Simulation summary

crystal & case & method & remark & result \\
\hline
a 2-atom Ta cluster on Si(100)-(2×1), with one H on each dimer atom & lowest form found, including any reaction with the surface & rev-vdW-DF2 & the same calculation in r2SCAN+rVV10 missed its lab check; it reacts with the surface, and a lower structure may well be missing & binding energy per atom against isolated adatoms (positive if bound) 0.88 eV; energy per atom relative to the bulk metal 2.36 eV; binding energy per atom against free atoms (positive if bound) 5.89 eV \\
a 3-atom Ir cluster on Mo(110), with half a layer of O in threefold hollows (2×1) & lowest form found, including any reaction with the surface & RPBE & the same calculation in r2SCAN+rVV10 missed its lab check; may include a change of the surface itself; it reacts with the surface, and a lower structure may well be missing & binding energy per atom against isolated adatoms (positive if bound) 0.98 eV; energy per atom relative to the bulk metal 0.56 eV; binding energy per atom against free atoms (positive if bound) 5.97 eV \\
α-Al₂O₃(0001)-supported Pd_5 cluster (bare support) & lowest-energy structure found, unreacted with the surface & DFT-PBEsol & the same calculation in r2SCAN+rVV10 missed its lab check & binding energy per atom against isolated adatoms (positive if bound) 1.10 eV; energy to detach one atom as an isolated adatom 1.21 eV; energy per atom relative to the bulk metal 1.64 eV; binding energy per atom against free atoms (positive if bound) 2.81 eV; energy to split into adsorbed clusters of 3 and 2 atoms 2.47 eV \\
3-atom Mo cluster on hydroxylated monoclinic HfO2(-111), with 2.3 terminal OH and 2.3 bridging OH per nm² & lowest-energy structure found, unreacted with the surface & DFT-PBEsol & the same calculation in r2SCAN+rVV10 missed its lab check; may include a change of the surface itself; a cluster reacted with the surface in this method & binding energy per atom against isolated adatoms (positive if bound) 1.91 eV; energy to detach one atom as an isolated adatom 2.74 eV; energy per atom relative to the bulk metal 3.21 eV; binding energy per atom against free atoms (positive if bound) 3.91 eV \\
Ru_4 cluster on monolayer WS₂ & lowest-energy structure found, unreacted with the surface & r2SCAN+rVV10 & this method missed its lab check & binding energy per atom against isolated adatoms (positive if bound) 1.19 eV; energy to detach one atom as an isolated adatom 2.31 eV; energy per atom relative to the bulk metal 2.97 eV; binding energy per atom against free atoms (positive if bound) 3.71 eV \\
3-atom Mo cluster on TiN(111) terminated by a complete O layer at the positions of the next N layer & lowest-energy structure found, unreacted with the surface & DFT-PBEsol & the same calculation in r2SCAN+rVV10 missed its lab check; an idealized termination & binding energy per atom against isolated adatoms (positive if bound) 0.16 eV; energy to detach one atom as an isolated adatom 0.92 eV; energy per atom relative to the bulk metal 2.97 eV; binding energy per atom against free atoms (positive if bound) 4.15 eV \\
Ru_3 cluster on H-terminated 4H-SiC(0001) (one H per top-layer Si atom) & minimum-energy geometry found, adsorbate–surface reaction allowed & rev-vdW-DF2 & the same calculation in r2SCAN+rVV10 missed its lab check; it reacts with the surface, and a lower structure may well be missing & binding energy per atom against isolated adatoms (positive if bound) 1.44 eV; energy per atom relative to the bulk metal 2.45 eV; binding energy per atom against free atoms (positive if bound) 4.71 eV \\
a 4-atom Au cluster on Ru(0001), with a full layer of H in fcc hollows & lowest form found, unreacted with the surface & RPBE & the same calculation in r2SCAN+rVV10 missed its lab check; rests on an intact structure that is metastable against reacting with the surface & binding energy per atom against isolated adatoms (positive if bound) 0.57 eV; energy to detach one atom as an isolated adatom 0.61 eV; energy to split into adsorbed clusters of 2 and 2 atoms 1.00 eV \\